Within PBEsol on HSE06 geometries, a pair made of Sn on the Ga site and a Ga monovacancy in ZB GaAs (charge -1, spin 1/2, about C1 symmetry, nucleus: As with 4 Ga at 2.45 to 2.48 Å, 4.07 Å from the atom with the most spin, the higher in isotropic coupling's size of 2 such) (remark: probably depends on the cell's size; sensitive to the k-mesh; the isotropic part lacks core polarization; in a test radical the isotropic part was over 25% off the all-electron value) is found to have an isotropic part of the ⁷⁵As hyperfine interaction of 18.0 MHz and an axial hyperfine interaction parameter b for ⁷⁵As (where A∥ = a + 2b) of 16.8 MHz.